Simulation summary

compound & system & theory & remark & result \\
\hline
β-Si3N4(0001) slab capped with 6.0 NH2/nm² and 6.0 NH/nm² & etch step (*N)2(*NH)HfF + H2O(g) → (*N)2HfF(OH)···*NH2 (H2O adding across the Hf-N back bond (to *NH); Hf in place of the reacting Si atom; the site also has a dative bond to *NH), 1.50 nm² supercell & HSE06-D3(BJ)//r2SCAN+rVV10 & not checked against measurements & reactant adsorption energy (negative if bound) -0.67 eV; ΔE (separated reactants → product) -0.94 eV \\
hydroxylated monoclinic HfO2(-111), with 2.3 terminal OH and 2.3 bridging OH per nm² & reaction O-H* + SiPh(OMe)3 → O-SiPh(OMe)2* + MeOH (first ligand exchange), 1.31 nm² cell & RPBE//r2SCAN+rVV10 & not checked against measurements & adsorption energy before reaction (negative if bound) 0.48 eV; reaction energy ΔE, separated reactants → separated products -0.30 eV; E(adsorbed products) − E(separated reactants), before desorption -0.64 eV; ΔE_des of the gaseous product 0.34 eV \\
clean Si(001)-2×1 treated in a periodic cell of four dimers & reaction PH3(g) → PH2* + H* (dissociative adsorption) at the two atoms of one dimer (bare Si and bare Si), surface cell area 1.18 nm² & RPBE//r2SCAN+rVV10 & not checked against measurements & adsorption energy before reaction (negative if bound) -0.70 eV; reaction energy ΔE, separated reactants → product -1.75 eV \\
α-cristobalite SiO2(101) with 4.9 single Si-OH groups per nm² & reaction O-H* + HfCp2Cl2 → O-Hf(C5H5)2Cl* + HCl (first ligand exchange), surface cell area 1.63 nm² & HSE06-D3(BJ)//r2SCAN+rVV10 & not checked against measurements & adsorption energy before reaction (negative if bound) -1.02 eV; reaction energy ΔE, separated reactants → separated products -0.39 eV; reaction energy at the most stable site found, from separated reactants to separated products -0.63 eV; E(adsorbed products) − E(separated reactants), before desorption -0.91 eV; ΔE_des of the gaseous product 0.53 eV \\
otherwise H-covered Si(001)-2×1 & reaction Ge2H6(g) → GeH3* + GeH3* (dissociative adsorption; GeH3 goes to the Si atom and GeH3 to the Ge atom) at the two atoms of one dimer (bare Si and bare Ge), 2.36 nm² cell & ωB97M-V//r2SCAN+rVV10 & not checked against measurements & adsorption energy before reaction (negative if bound) -0.64 eV; energy of the product at the best site found, relative to the separated reactants -2.57 eV \\
clean tetragonal SrTiO3(001) with TiO2 as the outermost layer & etch step CH3Cl(g) → CH3 (on 1 O) + Cl (on 1 Ti) (CH3Cl breaking its C-Cl bond), surface unit cell of 1.21 nm² & rev-vdW-DF2//r2SCAN+rVV10 & not checked against measurements & adsorption energy before reaction (negative if bound) -0.55 eV; ΔE_rxn (separated reactants → product) -1.28 eV \\
4H-SiC(0001), with one H on each top Si atom & reaction Si-H* + MoO2Cl2 → Si-MoO2Cl* + HCl (ligand exchange on a hydrogen-ended surface), surface cell area 0.98 nm² & r2SCAN+rVV10 & not checked against measurements; on the hexagonally stacked one of this polytype's two terraces & adsorption energy before reaction (negative if bound) -0.26 eV; reaction energy at the most stable site found, from separated reactants to separated products 1.30 eV \\
hydroxylated monoclinic ZrO2(-111) with 4.5 bridging OH/nm² & reaction O-H* + GaMe3 → O-GaMe2* + CH4 (first ligand exchange), surface cell area 1.33 nm² & rev-vdW-DF2//r2SCAN+rVV10 & not checked against measurements & adsorption energy before reaction (negative if bound) -1.05 eV; reaction energy ΔE, separated reactants → separated products -0.89 eV; reaction energy at the most stable site found, from separated reactants to separated products -1.73 eV; E(adsorbed products) − E(separated reactants), before desorption -1.08 eV; ΔE_des of the gaseous product 0.19 eV \\